First-principles data

formula & space group & system & theory & remark & result \\
\hline
La2Ni3ZnSi4 & P-4m2 & - & optB88-vdW & - & DOS near EF (about ±0.4 eV) 0.444 states/eV per atom \\
Pd₄Au₄Bi & - & (100) slab, ca. 9 Å thick, in the ordered crystal's own setting, outermost Au sites occupied by Cu & HISS & - & work function φ 4.4 eV \\
WOF₃ & - & substitutional vanadium impurity at the W site in a sheet, 1 in every 4 substituted & HSE06 hybrid DFT & - & DOS near EF (about ±0.4 eV) 0.105 states/eV per atom; spin polarization P close to the Fermi level -36.91 %; total magnetic moment per cell 1 Bohr magnetons; largest on-site spin moment 0.776 Bohr magnetons \\
BiSF & - & 2D form & MS0 & - & calculated largest gap near EF 2.254 eV; calculated HOMO-LUMO gap 2.254 eV \\
KSe (dipotassium diselenide) & P-62m, no. 189 & neutral Se vacancy (site 1 of 2), 36 atoms/cell & r2SCAN meta-GGA & - & calculated largest gap near EF 1.132 eV; calculated HOMO-LUMO gap 1.132 eV \\
Ca₂PbSnO₆ & - & (010) slab, ~12 Å thick, indexed on the ordered crystal's axes & GGA-PBEsol & - & valence band maximum below the vacuum level 6.2 eV \\
CrAlSe₃ & Cmc2₁, no. 36 & 2D form, thickness 1 layer & rVV10 & - & valence band maximum below the vacuum level 5.8 eV \\
TaMo4N5 & Amm2 & neutral Mo vacancy (site 4 of 4), 50-atom cell, from the pure elements & PET-OMat-S (machine-learned potential) & - & formation energy -0.4 eV \\
Sc₂TiGa₉ & P4/mmm, no. 123 & neutral Sc self-interstitial, 24 atoms/cell & DFT-LDA & - & DOS near EF (about ±0.4 eV) 0.421 states/eV per atom \\
TlCrO2Cl2 & Pmm2 & - & r2SCAN+rVV10 & - & calculated Eg 1.2 eV \\
kermesite (antimony oxysulfide) & P-1, no. 2 & 2D form, thickness 1 layer & SevenNet-0+D3(BJ) (machine-learned potential) & doubtful & energy of cleavage 0.5 J/m2 \\
AuZn₂Ga & P4/mmm, no. 123 & - & GGA-PBEsol & - & DOS near EF (about ±0.2 eV) 0.252 states/eV per atom; mean Fermi speed 10.36 10⁵ m/s; Hill-averaged shear modulus GH 24.01 GPa; VRH Young's modulus 66.69 GPa; elastic constant C11 99.80 GPa; elastic constant C12 90.80 GPa \\
LaCu₂GaSn & P4/nmm, no. 129 & (100) slab, 6.6 Å thick film & GGA-PBEsol & - & DOS near EF (about ±0.2 eV) 0.877 states/eV per atom \\
BaMgAgGe₂ & I-4m2, no. 119 & - & GGA-PBEsol & - & E_f -0.5 eV/atom \\
TaNi₄Ga & C2/m, no. 12 & (010) slab, 3.9 Å thick film & r2SCAN meta-GGA & - & surface formation energy 2.7 J/m2 \\
Bi₂Sb₂S₃Te₃ & Pm, no. 6 & 2D form, thickness 1 layer & HSEsol+SOC & - & conduction band minimum below the vacuum level 5.0 eV \\
InGeTe3 & P-31m & - & r2SCAN+rVV10 & - & V/N 32 A^3/atom \\
SrRuGe₃ & I4mm, no. 107 & (100) slab, 8.9 Å thick film & r2SCAN+SOC & - & surface formation energy 0.9 J/m2 \\
Pt₃AgCu₂Al₂ & Pmmm, no. 47 & substitutional Pd impurity at the Cu site, 1 in every 8 substituted & r2SCAN meta-GGA & - & DOS near EF (about ±0.4 eV) 0.231 states/eV per atom \\
Ti5Ge3 & P63/mcm & Pb substituting for Ge, 1 in 12 & r2SCAN meta-GGA & - & a 7.594 Å; lattice parameter c 5.232 Å; avg. dopant–NN distance (11 neighbors) 2.861 Å; ΔV_atom/V_atom 2.057 % \\
MgBeSe₂ & Cm, no. 8 & - & HISS & - & calculated Eg 4.1 eV \\
Heusler Rh₂NiSn & - & substitutional Ag impurity at the Rh site, 1 in every 16 substituted & PBEsol+DMFT & - & long-time d-shell moment in the paramagnet (maximum over sites) 0.717 Bohr magnetons; largest instantaneous d-shell moment m_inst 1.151 Bohr magnetons \\
CrSeBr (chromium selenide bromide) & P3m1, no. 156 & 2D form, 3-layer & rVV10+SOC & - & magnetic moment per atom 1.0 μB/atom \\
RaAgPoF & P4/nmm, no. 129 & (100) slab, 9.4 Å thick film & HSE06 hybrid DFT & - & valence band maximum below the vacuum level 3.9 eV \\